Relaxed structures from a DFT study of Al substituting for Ni at the (111) twin boundary in MnP-type NiSi

They can include metastable forms and reference structures, such as a clean host or a free molecule. Learned potentials proposed many of the starting structures, and made any amorphous part.

A periodic cell (AlNi119Si120), relaxed in r2SCAN with the first 42 atoms held:
240
Lattice="10.3848 6.2326 0 -7.9396 6.2326 0 0 0 25.4229" pbc="T T T"
Ni 0.103 1.314 0
Ni -0.793 5.013 0
Ni 5.316 5.013 0
Ni -1.729 7.547 0
Ni 4.38 7.547 0
Ni 3.484 11.246 0
Si -4.029 7.242 1.133
Si 2.079 7.241 1.133
Si 8.188 7.241 1.133
Ni 2.18 2.553 1.3
Si -0.035 3.245 1.3
Si -2.482 4.264 1.333
Si 3.626 4.264 1.333
Ni 0.349 8.785 1.3
Ni 6.457 8.785 1.3
Si -1.867 9.478 1.3
Si 4.241 9.478 1.3
Si 1.794 10.497 1.333
Ni -4.705 5.041 1.553
Ni 1.403 5.041 1.553
Ni 7.512 5.041 1.553
Si -6.441 6.582 1.653
Si -0.333 6.581 1.653
Si 5.776 6.581 1.653
Si -6.441 6.582 23.769
Si -0.333 6.581 23.769
Si 5.776 6.581 23.769
Ni -4.705 5.041 23.87
Ni 1.403 5.041 23.87
Ni 7.512 5.041 23.87
Ni 2.18 2.553 24.123
Si -0.035 3.245 24.123
Si -2.482 4.264 24.09
Si 3.626 4.264 24.09
Ni 0.349 8.785 24.123
Ni 6.457 8.785 24.123
Si -1.867 9.478 24.123
Si 4.241 9.478 24.123
Si 1.794 10.497 24.09
Si -4.029 7.242 24.29
Si 2.079 7.241 24.29
Si 8.188 7.241 24.29
Ni -2.554 6.247 2.484
Ni 3.555 6.248 2.482
Ni 9.662 6.246 2.484
Ni -1.696 2.527 2.755
Ni -3.526 8.759 2.755
Ni 2.58 8.759 2.754
Si 2.137 2.173 3.498
Si 0.304 8.409 3.499
Si 6.417 8.407 3.501
Ni 0.426 3.695 3.664
Ni -1.405 9.928 3.671
Ni 4.705 9.927 3.664
Si -4.288 5.478 3.805
Si 1.817 5.481 3.8
Si 7.929 5.479 3.807
Si -1.824 4.498 3.885
Si 4.285 4.499 3.881
Si 2.453 10.729 3.884
Ni -6.522 6.239 3.996
Ni -0.414 6.242 3.996
Ni 5.698 6.242 3.996
Si -0.302 1.536 4.242
Si -2.134 7.767 4.248
Si 3.976 7.768 4.24
Ni -4.389 7.477 4.981
Ni 1.718 7.481 4.981
Ni 7.831 7.478 4.984
Ni -3.54 3.74 5.237
Ni 2.566 3.738 5.226
Ni 0.737 9.971 5.237
Si 0.306 3.437 5.948
Si 4.584 9.664 5.946
Si -1.519 9.671 5.956
Ni -1.401 4.967 6.17
Ni 4.712 4.967 6.163
Ni 2.877 11.194 6.17
Si -6.112 6.725 6.303
Si -0.008 6.733 6.305
Si 6.108 6.733 6.307
Si -3.652 5.731 6.388
Si 2.449 5.728 6.365
Si 8.565 5.73 6.393
Ni -0.426 1.265 6.529
Ni -2.263 7.501 6.54
Ni 3.849 7.495 6.523
Si -2.134 2.794 6.745
Si 3.973 2.801 6.725
Si 2.143 9.025 6.744
Ni 1.712 2.485 7.45
Ni -0.114 8.721 7.46
Ni 5.995 8.728 7.452
Ni -5.374 4.972 7.708
Ni 0.727 4.985 7.706
Ni 6.844 4.983 7.719
Si -1.524 4.693 8.457
Si 4.593 4.689 8.453
Si 2.755 10.921 8.459
Ni 2.868 6.22 8.646
Ni -3.247 6.217 8.706
Ni 8.974 6.217 8.708
Si 0.001 1.731 8.816
Si -1.831 7.974 8.824
Si 4.287 7.959 8.807
Si -5.488 6.97 8.867
Si 0.627 6.982 8.891
Si 6.739 6.989 8.881
Ni -2.245 2.534 9.033
Ni 3.857 2.517 8.998
Ni 2.024 8.758 9.029
Si -3.966 4.045 9.201
Si 2.151 4.048 9.174
Si 0.308 10.277 9.204
Ni -0.119 3.704 9.944
Ni 5.962 3.711 9.976
Ni 4.142 9.918 9.953
Ni -7.212 6.212 10.217
Ni -1.107 6.216 10.212
Ni 5.012 6.222 10.216
Si 2.692 5.964 10.91
Si -3.329 5.856 11.047
Si 8.916 5.886 11.052
Ni -5.085 7.382 11.112
Ni 7.173 7.43 11.14
Ni 1.005 7.446 11.173
Si 4.308 2.846 11.341
Si 0.672 1.982 11.373
Si -1.781 2.988 11.403
Ni -4.006 3.665 11.408
Ni 2.129 3.718 11.392
Si -1.191 8.2 11.38
Si 4.937 8.191 11.383
Si 2.482 9.212 11.405
Ni 0.27 9.911 11.413
Si -5.748 5.2 11.578
Si 0.353 5.221 11.58
Si 6.543 5.256 11.563
Ni -1.013 1.226 12.711
Ni -1.931 4.904 12.711
Al 4.097 4.978 12.711
Ni -2.864 7.4 12.712
Ni 3.236 7.406 12.712
Ni 2.348 11.136 12.711
Si -5.748 5.2 13.845
Si 0.354 5.221 13.843
Si 6.544 5.256 13.86
Si 0.673 1.981 14.049
Si -1.782 2.987 14.02
Ni -4.006 3.665 14.015
Ni 2.128 3.717 14.03
Si -1.19 8.199 14.042
Si 4.938 8.19 14.04
Si 2.481 9.213 14.018
Ni 0.269 9.91 14.009
Si 4.307 2.845 14.082
Ni -5.085 7.381 14.311
Ni 1.006 7.447 14.25
Ni 7.173 7.43 14.284
Si -3.329 5.856 14.376
Si 8.917 5.886 14.37
Si 2.692 5.963 14.513
Ni -7.212 6.212 15.207
Ni -1.107 6.216 15.211
Ni 5.011 6.222 15.207
Ni 5.963 3.711 15.446
Ni -0.119 3.704 15.479
Ni 4.143 9.917 15.47
Si -3.965 4.045 16.222
Si 2.151 4.048 16.248
Si 0.309 10.276 16.218
Ni -2.245 2.533 16.389
Ni 3.857 2.516 16.424
Ni 2.025 8.758 16.393
Si 0.627 6.982 16.531
Si 6.739 6.989 16.542
Si 0.001 1.73 16.608
Si -5.488 6.97 16.556
Si -1.832 7.973 16.6
Si 4.286 7.959 16.617
Ni -3.247 6.216 16.718
Ni 8.973 6.216 16.715
Ni 2.868 6.22 16.777
Si -1.524 4.692 16.966
Si 4.593 4.688 16.97
Si 2.755 10.919 16.964
Ni -5.374 4.972 17.715
Ni 0.727 4.985 17.717
Ni 6.844 4.982 17.703
Ni 1.712 2.485 17.974
Ni -0.114 8.721 17.963
Ni 5.995 8.727 17.972
Si -2.133 2.794 18.677
Si 3.974 2.8 18.698
Si 2.144 9.024 18.678
Ni -0.427 1.264 18.894
Ni -2.263 7.501 18.884
Ni 3.849 7.495 18.9
Si -3.652 5.732 19.035
Si 8.565 5.73 19.03
Si 2.449 5.729 19.058
Si -6.113 6.725 19.12
Si -0.007 6.733 19.119
Si 6.108 6.732 19.115
Ni -1.401 4.968 19.252
Ni 4.712 4.967 19.259
Ni 2.877 11.194 19.252
Si 0.305 3.437 19.475
Si -1.52 9.67 19.467
Si 4.583 9.663 19.477
Ni -3.54 3.74 20.185
Ni 2.565 3.738 20.196
Ni 0.737 9.971 20.185
Ni -4.39 7.477 20.443
Ni 1.718 7.48 20.443
Ni 7.83 7.478 20.438
Si -0.302 1.536 21.18
Si -2.135 7.768 21.175
Si 3.976 7.768 21.183
Ni -6.522 6.239 21.426
Ni -0.414 6.242 21.426
Ni 5.698 6.242 21.425
Si -1.824 4.498 21.537
Si 4.285 4.5 21.542
Si 2.453 10.729 21.538
Si -4.289 5.478 21.618
Si 1.817 5.481 21.623
Si 7.929 5.479 21.616
Ni 0.425 3.695 21.759
Ni -1.406 9.928 21.753
Ni 4.704 9.927 21.76
Si 2.135 2.173 21.926
Si 0.304 8.409 21.924
Si 6.416 8.407 21.922
Ni -1.697 2.527 22.668
Ni -3.527 8.759 22.668
Ni 2.579 8.759 22.669
Ni -2.554 6.247 22.938
Ni 3.555 6.247 22.941
Ni 9.663 6.246 22.939

A periodic cell (AlNi119Si120), relaxed in r2SCAN with the first 42 atoms held:
240
Lattice="10.3848 6.2326 0 -7.9396 6.2326 0 0 0 25.4229" pbc="T T T"
Ni 0.103 1.314 0
Ni -0.793 5.013 0
Ni 5.316 5.013 0
Ni -1.729 7.547 0
Ni 4.38 7.547 0
Ni 3.484 11.246 0
Si -4.029 7.242 1.133
Si 2.079 7.241 1.133
Si 8.188 7.241 1.133
Ni 2.18 2.553 1.3
Si -0.035 3.245 1.3
Si -2.482 4.264 1.333
Si 3.626 4.264 1.333
Ni 0.349 8.785 1.3
Ni 6.457 8.785 1.3
Si -1.867 9.478 1.3
Si 4.241 9.478 1.3
Si 1.794 10.497 1.333
Ni -4.705 5.041 1.553
Ni 1.403 5.041 1.553
Ni 7.512 5.041 1.553
Si -6.441 6.582 1.653
Si -0.333 6.581 1.653
Si 5.776 6.581 1.653
Si -6.441 6.582 23.769
Si -0.333 6.581 23.769
Si 5.776 6.581 23.769
Ni -4.705 5.041 23.87
Ni 1.403 5.041 23.87
Ni 7.512 5.041 23.87
Ni 2.18 2.553 24.123
Si -0.035 3.245 24.123
Si -2.482 4.264 24.09
Si 3.626 4.264 24.09
Ni 0.349 8.785 24.123
Ni 6.457 8.785 24.123
Si -1.867 9.478 24.123
Si 4.241 9.478 24.123
Si 1.794 10.497 24.09
Si -4.029 7.242 24.29
Si 2.079 7.241 24.29
Si 8.188 7.241 24.29
Ni -2.552 6.246 2.481
Ni 3.555 6.247 2.484
Ni 9.664 6.248 2.482
Ni -1.693 2.525 2.755
Ni -3.527 8.76 2.754
Ni 2.584 8.758 2.754
Si 2.142 2.172 3.499
Si 0.312 8.405 3.498
Si 6.42 8.407 3.501
Ni 0.43 3.693 3.667
Ni -1.398 9.928 3.66
Ni 4.708 9.927 3.668
Si -4.282 5.477 3.807
Si 1.824 5.475 3.804
Si 7.933 5.48 3.806
Si -1.82 4.496 3.883
Si 4.291 4.499 3.883
Si 2.457 10.731 3.875
Ni -6.514 6.239 3.993
Ni -0.408 6.239 3.996
Ni 5.702 6.241 3.996
Si -0.296 1.533 4.243
Si -2.127 7.769 4.234
Si 3.982 7.768 4.242
Ni -4.38 7.477 4.981
Ni 1.727 7.472 4.98
Ni 7.834 7.477 4.986
Ni -3.533 3.736 5.238
Ni 2.576 3.736 5.231
Ni 0.744 9.97 5.228
Si 0.316 3.433 5.949
Si -1.517 9.672 5.942
Si 4.599 9.665 5.954
Ni -1.39 4.96 6.169
Ni 4.717 4.965 6.166
Ni 2.892 11.195 6.151
Si -6.102 6.73 6.302
Si -0.001 6.732 6.299
Si 6.113 6.728 6.311
Si -3.645 5.728 6.386
Si 2.462 5.723 6.386
Si 8.574 5.725 6.386
Ni -0.42 1.263 6.529
Ni -2.251 7.496 6.516
Ni 3.857 7.493 6.528
Si -2.13 2.79 6.746
Si 3.984 2.795 6.741
Si 2.151 9.022 6.728
Ni 1.728 2.494 7.448
Ni -0.108 8.732 7.443
Ni 6 8.719 7.465
Ni -5.365 4.985 7.72
Ni 0.733 4.981 7.713
Ni 6.853 4.981 7.715
Si 2.755 10.892 8.419
Si -1.51 4.668 8.457
Si 4.596 4.691 8.452
Ni -3.233 6.214 8.696
Ni 2.869 6.224 8.686
Ni 8.98 6.213 8.696
Si 0.014 1.734 8.801
Si 0.632 6.995 8.849
Si -1.832 7.98 8.784
Si 4.293 7.955 8.818
Si -5.448 6.998 8.869
Si 6.755 6.978 8.895
Ni -2.238 2.53 9.034
Ni 3.868 2.542 9.036
Ni 2.042 8.755 9.017
Si -3.951 4.047 9.207
Si 2.153 4.075 9.199
Si 0.338 10.283 9.199
Ni 6.021 3.71 9.927
Ni 4.159 9.922 9.94
Ni -0.095 3.684 10.005
Ni -7.167 6.148 10.122
Ni -1.119 6.237 10.147
Ni 5.023 6.202 10.215
Si 2.792 5.941 11
Si -3.329 5.877 11.053
Si 8.922 5.883 11.051
Ni 1.054 7.424 11.112
Ni 7.165 7.414 11.149
Ni -5.072 7.44 11.153
Si 0.537 1.786 11.304
Si 4.473 2.89 11.366
Si -1.798 2.99 11.431
Ni -4.007 3.677 11.413
Si -1.129 8.179 11.387
Si 4.939 8.188 11.376
Si 2.501 9.214 11.403
Ni 0.29 9.913 11.408
Si -5.749 5.21 11.572
Si 6.496 5.222 11.583
Si 0.21 5.316 11.606
Al 2.096 3.596 11.764
Ni 4.091 4.833 12.649
Ni -1.071 1.205 12.747
Ni -2.837 7.414 12.727
Ni 3.244 7.436 12.717
Ni 2.331 11.132 12.73
Ni -1.958 4.907 12.751
Si -5.753 5.224 13.837
Si 6.472 5.215 13.846
Si 0.397 5.198 13.859
Si 0.646 1.964 14.046
Si -1.806 2.981 14.046
Si 4.32 2.959 14.018
Ni -4.023 3.676 14.019
Si 2.479 9.2 14.016
Ni 0.266 9.896 14.018
Ni 2.11 3.661 14.15
Si -1.17 8.185 14.069
Si 4.934 8.186 14.051
Ni -5.072 7.415 14.28
Ni 1.055 7.399 14.28
Ni 7.151 7.412 14.289
Si -3.345 5.875 14.386
Si 2.803 5.871 14.392
Si 8.881 5.863 14.386
Ni -7.219 6.212 15.206
Ni -1.102 6.2 15.207
Ni 5.013 6.214 15.219
Ni -0.135 3.703 15.493
Ni 5.977 3.698 15.473
Ni 4.14 9.931 15.463
Si -3.972 4.044 16.225
Si 0.31 10.279 16.223
Si 2.15 4.073 16.316
Ni -2.252 2.531 16.405
Ni 3.845 2.536 16.389
Ni 2.023 8.76 16.393
Si -5.488 6.982 16.536
Si 0.626 6.976 16.534
Si 6.74 6.984 16.544
Si -0.002 1.727 16.612
Si -1.844 7.957 16.604
Si 4.28 7.972 16.61
Ni -3.257 6.216 16.722
Ni 2.864 6.236 16.74
Ni 8.968 6.215 16.724
Si -1.534 4.694 16.975
Si 4.589 4.696 16.971
Si 2.75 10.919 16.963
Ni -5.383 4.979 17.71
Ni 0.714 4.991 17.74
Ni 6.838 4.98 17.711
Ni 1.705 2.482 17.988
Ni -0.126 8.719 17.958
Ni 5.991 8.723 17.972
Si -2.137 2.797 18.687
Si 3.967 2.799 18.677
Si 2.136 9.025 18.677
Ni -0.434 1.264 18.898
Ni -2.268 7.498 18.89
Ni 3.847 7.501 18.896
Si -3.66 5.729 19.034
Si 2.454 5.736 19.046
Si 8.559 5.73 19.035
Si -6.118 6.722 19.118
Si -0.014 6.74 19.124
Si 6.102 6.729 19.117
Ni -1.406 4.969 19.262
Ni 4.709 4.965 19.261
Ni 2.872 11.194 19.253
Si 0.298 3.434 19.485
Si -1.528 9.665 19.469
Si 4.581 9.668 19.474
Ni -3.544 3.742 20.191
Ni 2.565 3.741 20.193
Ni 0.731 9.971 20.184
Ni -4.395 7.479 20.434
Ni 1.716 7.483 20.442
Ni 7.825 7.478 20.441
Si -0.305 1.534 21.184
Si -2.138 7.768 21.178
Si 3.973 7.77 21.181
Ni -6.523 6.24 21.426
Ni -0.415 6.243 21.428
Ni 5.694 6.243 21.426
Si -1.825 4.499 21.542
Si 4.282 4.5 21.542
Si 2.45 10.729 21.536
Si -4.291 5.482 21.618
Si 1.816 5.482 21.62
Si 7.925 5.479 21.617
Ni 0.425 3.695 21.764
Ni -1.409 9.928 21.754
Ni 4.701 9.929 21.759
Si 2.136 2.173 21.924
Si 0.302 8.41 21.924
Si 6.412 8.408 21.924
Ni -1.699 2.527 22.67
Ni -3.53 8.76 22.667
Ni 2.578 8.76 22.669
Ni -2.555 6.248 22.94
Ni 3.554 6.248 22.939
Ni 9.661 6.245 22.939

A periodic cell (AlNi119Si120), relaxed in r2SCAN with the first 42 atoms held:
240
Lattice="10.3848 6.2326 0 -7.9396 6.2326 0 0 0 25.4229" pbc="T T T"
Ni 0.103 1.314 0
Ni -0.793 5.013 0
Ni 5.316 5.013 0
Ni -1.729 7.547 0
Ni 4.38 7.547 0
Ni 3.484 11.246 0
Si -4.029 7.242 1.133
Si 2.079 7.241 1.133
Si 8.188 7.241 1.133
Ni 2.18 2.553 1.3
Si -0.035 3.245 1.3
Si -2.482 4.264 1.333
Si 3.626 4.264 1.333
Ni 0.349 8.785 1.3
Ni 6.457 8.785 1.3
Si -1.867 9.478 1.3
Si 4.241 9.478 1.3
Si 1.794 10.497 1.333
Ni -4.705 5.041 1.553
Ni 1.403 5.041 1.553
Ni 7.512 5.041 1.553
Si -6.441 6.582 1.653
Si -0.333 6.581 1.653
Si 5.776 6.581 1.653
Si -6.441 6.582 23.769
Si -0.333 6.581 23.769
Si 5.776 6.581 23.769
Ni -4.705 5.041 23.87
Ni 1.403 5.041 23.87
Ni 7.512 5.041 23.87
Ni 2.18 2.553 24.123
Si -0.035 3.245 24.123
Si -2.482 4.264 24.09
Si 3.626 4.264 24.09
Ni 0.349 8.785 24.123
Ni 6.457 8.785 24.123
Si -1.867 9.478 24.123
Si 4.241 9.478 24.123
Si 1.794 10.497 24.09
Si -4.029 7.242 24.29
Si 2.079 7.241 24.29
Si 8.188 7.241 24.29
Ni -2.553 6.247 2.482
Ni 3.556 6.248 2.479
Ni 9.663 6.248 2.484
Ni -1.695 2.527 2.755
Ni -3.527 8.759 2.753
Ni 2.581 8.758 2.755
Si 2.137 2.175 3.496
Si 0.31 8.407 3.501
Si 6.415 8.404 3.497
Ni 0.428 3.697 3.666
Ni -1.401 9.928 3.663
Ni 4.704 9.924 3.663
Si -4.288 5.475 3.799
Si 1.82 5.484 3.803
Si 7.931 5.479 3.806
Si -1.82 4.5 3.883
Si 4.286 4.499 3.876
Si 2.454 10.73 3.881
Ni -6.52 6.241 3.994
Ni -0.411 6.243 4
Ni 5.698 6.24 3.994
Si -0.299 1.537 4.244
Si -2.131 7.769 4.24
Si 3.975 7.764 4.242
Ni -4.386 7.477 4.972
Ni 1.721 7.479 4.987
Ni 7.832 7.479 4.981
Ni -3.537 3.733 5.228
Ni 2.567 3.742 5.225
Ni 0.742 9.972 5.234
Si 0.311 3.438 5.95
Si -1.515 9.667 5.947
Si 4.585 9.66 5.943
Ni -1.397 4.966 6.169
Ni 4.713 4.965 6.155
Ni 2.882 11.194 6.164
Si -6.111 6.731 6.296
Si 0 6.73 6.314
Si 6.111 6.723 6.302
Si -3.655 5.727 6.364
Si 2.458 5.728 6.387
Si 8.571 5.732 6.385
Ni -0.422 1.268 6.531
Ni -2.259 7.497 6.526
Ni 3.851 7.493 6.53
Si -2.131 2.795 6.74
Si 3.979 2.8 6.712
Si 2.145 9.025 6.746
Ni 1.721 2.491 7.449
Ni 5.992 8.709 7.447
Ni -0.111 8.724 7.457
Ni -5.375 4.975 7.695
Ni 0.739 4.979 7.712
Ni 6.849 4.981 7.705
Si 4.581 4.694 8.437
Si -1.509 4.69 8.457
Si 2.761 10.922 8.451
Ni -3.237 6.211 8.656
Ni 2.859 6.213 8.707
Ni 8.984 6.223 8.697
Si 0.011 1.741 8.817
Si -1.826 7.967 8.809
Si 4.277 7.955 8.813
Si -5.473 6.978 8.856
Si 0.625 6.98 8.893
Si 6.747 6.974 8.885
Ni -2.241 2.525 9.022
Ni 3.872 2.522 8.978
Ni 2.03 8.763 9.032
Si -3.975 4.011 9.166
Si 2.145 4.041 9.201
Si 0.329 10.293 9.194
Ni 5.998 3.722 9.923
Ni 4.147 9.927 9.948
Ni -0.138 3.707 9.962
Ni -7.193 6.221 10.2
Ni -1.125 6.24 10.232
Ni 5.009 6.198 10.209
Si -3.345 5.747 10.904
Si 2.775 5.881 11.048
Si 8.908 5.903 11.041
Ni -5.008 7.422 11.122
Ni 1.053 7.432 11.144
Ni 7.155 7.42 11.138
Si 4.242 3.134 11.264
Si 0.655 1.951 11.377
Si -1.801 2.984 11.412
Ni -4.032 3.642 11.389
Ni 2.046 3.694 11.413
Si 4.92 8.17 11.371
Si -1.133 8.252 11.355
Si 2.498 9.217 11.41
Ni 0.298 9.942 11.408
Si -5.75 5.22 11.581
Si 0.338 5.243 11.584
Si 6.496 5.238 11.577
Ni -1.037 1.218 12.711
Ni -2.026 4.933 12.711
Ni 4.166 4.926 12.711
Al -3.079 7.363 12.712
Ni 3.232 7.444 12.711
Ni 2.339 11.148 12.711
Si -5.75 5.22 13.842
Si 0.338 5.243 13.839
Si 6.495 5.238 13.847
Si 0.655 1.95 14.046
Si -1.801 2.984 14.01
Ni -4.032 3.641 14.033
Ni 2.045 3.694 14.008
Si 2.497 9.217 14.012
Ni 0.298 9.941 14.015
Si 4.92 8.169 14.052
Si -1.133 8.25 14.068
Si 4.241 3.135 14.159
Ni -5.008 7.422 14.3
Ni 1.053 7.431 14.279
Ni 7.155 7.419 14.285
Si 2.775 5.88 14.374
Si 8.908 5.902 14.381
Si -3.345 5.746 14.519
Ni -7.193 6.22 15.224
Ni -1.126 6.239 15.192
Ni 5.009 6.198 15.215
Ni -0.137 3.706 15.461
Ni 5.998 3.721 15.5
Ni 4.147 9.927 15.474
Si 2.145 4.04 16.22
Si 0.329 10.292 16.229
Si -3.975 4.011 16.256
Ni -2.24 2.525 16.399
Ni 3.872 2.521 16.444
Ni 2.03 8.762 16.39
Si 0.625 6.98 16.53
Si 6.747 6.974 16.538
Si 0.01 1.74 16.606
Si -5.472 6.978 16.566
Si -1.827 7.966 16.615
Si 4.277 7.955 16.61
Ni 2.858 6.213 16.716
Ni 8.983 6.223 16.726
Ni -3.237 6.21 16.767
Si -1.508 4.689 16.965
Si 4.581 4.693 16.986
Si 2.761 10.921 16.971
Ni -5.375 4.975 17.728
Ni 0.739 4.979 17.711
Ni 6.85 4.981 17.718
Ni 1.721 2.49 17.974
Ni -0.111 8.723 17.966
Ni 5.992 8.709 17.977
Si -2.131 2.795 18.683
Si 3.979 2.799 18.711
Si 2.145 9.025 18.677
Ni -0.423 1.267 18.892
Ni -2.259 7.495 18.898
Ni 3.85 7.492 18.893
Si 2.458 5.728 19.036
Si 8.571 5.732 19.038
Si -3.655 5.727 19.059
Si -6.111 6.731 19.126
Si 0 6.729 19.109
Si 6.111 6.723 19.12
Ni -1.397 4.966 19.253
Ni 4.713 4.965 19.267
Ni 2.882 11.194 19.258
Si 0.31 3.438 19.473
Si -1.516 9.667 19.476
Si 4.585 9.66 19.48
Ni -3.537 3.733 20.195
Ni 2.567 3.742 20.198
Ni 0.741 9.972 20.188
Ni 1.72 7.478 20.436
Ni 7.831 7.478 20.442
Ni -4.386 7.476 20.452
Si -0.3 1.538 21.179
Si -2.131 7.77 21.183
Si 3.974 7.765 21.181
Ni -6.52 6.241 21.428
Ni -0.411 6.243 21.422
Ni 5.698 6.24 21.427
Si -1.82 4.5 21.539
Si 4.286 4.499 21.546
Si 2.455 10.73 21.541
Si -4.288 5.474 21.624
Si 1.82 5.484 21.62
Si 7.93 5.478 21.617
Ni 0.428 3.697 21.758
Ni -1.401 9.927 21.761
Ni 4.704 9.924 21.761
Si 2.136 2.175 21.927
Si 0.309 8.407 21.922
Si 6.415 8.404 21.926
Ni -1.696 2.527 22.668
Ni -3.527 8.759 22.67
Ni 2.58 8.758 22.668
Ni -2.553 6.247 22.941
Ni 3.556 6.248 22.943
Ni 9.663 6.248 22.939
